Calculated properties

Formula; Case; Functional; Remark; Result
HF₂⁻ attack on the Si-C bond of SiF₃-CH=CH₂ in water, a cluster model of pristine or plasma-treated low-k dielectric; 3 additional explicit water molecules, 1 M etchant, associative mechanism; DLPNO-CCSD(T)/CBS//B3LYP-D4 plus ωB97M-V/SMD solvation; "this method missed its lab check; the change with temperature is unreliable"; log10 of the Eyring rate constant per bond (s⁻¹) at 80 °C and 1 M etchant -2.0
gaseous ReF3; name: rhenium trifluoride; G0W0@ωB97X-D3(BJ)//ωB97X-D3(BJ); not checked against measurements; "ionization energy of occupied level 1, counted from the highest, degenerate levels grouped 8.4 eV; ionization energy of occupied level 2, counted from the highest, degenerate levels grouped 9.4 eV; ionization energy of occupied level 3, counted from the highest, degenerate levels grouped 9.8 eV; ionization energy of occupied level 4, counted from the highest, degenerate levels grouped 15.9 eV; ionization energy of occupied level 5, counted from the highest, degenerate levels grouped 16.2 eV; ionization energy of occupied level 6, counted from the highest, degenerate levels grouped 17.0 eV"